Calculated properties

According to r2SCAN+rVV10, NiCl2(10-14) with an extra NiCl2 formula unit (1.44 nm² supercell) has a VBM position of the slab on the absolute vacuum scale of -7.18 eV and an E_CBM − E_vac of the slab of -5.65 eV.

According to DFT-r2SCAN, an In atom (bonded to 5 O at 2.05 to 2.59 Å) in amorphous oxide of In and Zn in the atomic ratio 1:1 (pristine, quenched model 2) (remark: such values missed their lab check, which had only other elements; a learned potential made the glass) has an indium-115 quadrupolar coupling C_Q of -202 MHz and a quadrupolar asymmetry parameter ηQ of 0.76.

At the binary-encounter-Bethe (BEB) theory on Hartree-Fock orbitals with an ωB97M-V threshold level, gaseous MgH(tBu) (name: (tert-butyl)hydridomagnesium) (remark: not checked against measurements) shows a Maxwellian EII rate coefficient at kT_e = 2 eV of 7.1e-16 m³/s, a Maxwellian EII rate coefficient at kT_e = 3 eV of 4.4e-15 m³/s, a Maxwellian EII rate coefficient at kT_e = 5 eV of 2.4e-14 m³/s and a Maxwellian EII rate coefficient at kT_e = 10 eV of 1.1e-13 m³/s.

According to DFT-PBEsol, P21/c HfO2 with 6.25% of the cations replaced by Gd, charge-balanced by O vacancies at 1.56% site concentration (in-plane lattice fixed to the polar phase's (111) plane at 0% biaxial strain, most stable orientation of this phase, one Hf30Gd2O63 special quasirandom structure) (remark: not checked against measurements; the monoclinic phase is strongly distorted) has a one third of the trace of the static dielectric tensor at fixed strain of 24.7, a static relative permittivity perpendicular to the film, strain fixed, long axis ~55° and twofold axis ~55° from the normal, normal in its acute angle of 22.7, a mean optical dielectric constant of 4.89, a smallest eigenvalue of the static εr tensor at zero strain change of 16.9, an intermediate principal value of the clamped static dielectric tensor of 23.2 and a maximum principal static dielectric constant, strain-clamped of 34.1.

At the optB88-vdW//rev-vdW-DF2 level, the loss of one H atom from adsorbed CH2C(N)CH2O to the Cu(111) surface, leaving CH2C(N)CHO* and H* (remark: the same calculation in rev-vdW-DF2 missed its lab check) shows an activation energy from the adsorbed reactant of 1.03 eV.

At the DFT-HSE06 level, Mn on Ga's site in beta-Ga2O3 [C2/m] (in its lowest form at each charge) (remark: not checked against measurements) shows a relaxation volume ΔV_rel of the 0 charge state of 1.2 Å^3.

According to DLPNO-CCSD(T)/CBS//B3LYP-D4 plus ωB97M-V/SMD solvation, Ge–H bond cleavage by H2O in the GeH(SiH3)F–H cluster model of SiGe in aqueous solution (+3 explicit H2O, pure H2O, associative) (remark: this method missed its lab check) has a G_rel of the reactant complex (RC) at 25 °C, with the infinitely separated reactants set to zero of 24.0 kJ/mol, a free energy of the adduct intermediate relative to the isolated reactants at 25 °C of 24.2 kJ/mol, a Gibbs free energy of TS2 (Ge–H cleavage and 4 H transfers) relative to the separated reactants at 25 °C of 156.0 kJ/mol and a ΔGPC relative to isolated reactants (T = 25 °C) of 5.8 kJ/mol.

According to ωB97M-V without VV10//ωB97X-D3(BJ), gaseous WH (name: tungsten monohydride) (remark: not checked against measurements) has a mean static electronic polarizability volume α′ of 9.40 Å^3.

According to DFT-PBEsol, Co [P63/mmc] (under a constant hydrostatic tension of 2 GPa, in tension along [2-1-10], other stresses relaxed, stress and strain counted from the hydrostatic state) has a transverse strain ε⊥ orthogonal to [0001] and the load under an applied tensile strain of 1% of -0.4 %, a transverse strain ε⊥ orthogonal to [0001] and the load under an applied tensile strain of 2.5% of -1.0 %, a transverse strain ε⊥ orthogonal to [0001] and the load under an applied tensile strain of 5% of -2.1 %, a transverse strain ε⊥ orthogonal to [0001] and the load under an applied tensile strain of 6.2% of -2.7 %, a transverse strain ε⊥ orthogonal to [0001] and the load under an applied tensile strain of 7.5% of -3.3 % and a transverse strain ε⊥ orthogonal to [0001] and the load under an applied tensile strain of 8.4% of -3.7 %.

According to HSE06-D3//r2SCAN+rVV10, WF6 on Si0.5Ge0.5(100) with mixed Si–Ge dimers, OH on the Si end and H on the Ge end, on alternate sides of the row (molecular adsorption, coverage 0.82 nm⁻²) (remark: not checked against measurements; one random arrangement of the alloy) has an adsorption energy (negative if bound) of -0.59 eV.

According to harmonic transition-state theory on r2SCAN+rVV10//rev-vdW-DF2, the elementary step CH3C(CH3)NCCH2* + * → CH3C(CH2)NCCH2* + H* on NiSi2(111) with Si termination (remark: the same calculation in rev-vdW-DF2 missed its lab check on barriers) has a log10 of the forward rate constant in s⁻¹ at 200 °C of 4.5, a log10 of the forward rate constant in s⁻¹ at 300 °C of 5.8, a log10 of the forward rate constant in s⁻¹ at 400 °C of 6.7 and a log10(k_rev/s⁻¹) at 300 °C, per site at unit coverages of 5.4.

At the r2SCAN+rVV10 level, a Pca2_1 HfO2 (110) slab in vacuum (8 cation layers) (polar axis ∥ c, double-sided HCl adsorption at 1 per 36 Å² per face) (remark: not checked against measurements) shows a surface stress f along the 5.04 Å cell axis (f > 0 for tension) of -1.71 N/m, a surface stress f⊥ (perpendicular to the 5.04 Å cell edge, positive for tension) of 0.67 N/m and an absolute off-diagonal component of the surface stress tensor, with one axis along the 5.04 Å cell edge of 0.01 N/m.